DFT results

1. wurtzite AlN [P6_3mc], Sr_Al, charge +2, spin 3/2, about Cs symmetry, nucleus: Al with 4 N at 1.85 to 1.94 Å, 1.94 Å from the atom with the most spin, mean of 2 alike: DD-PBE0 on HSE06 geometries (remark: the ground state is unsure; the isotropic part lacks core polarization) isotropic ²⁷Al HFCC -6.80 MHz, ²⁷Al anisotropic hyperfine constant b (A∥ = a + 2b) 0.29 MHz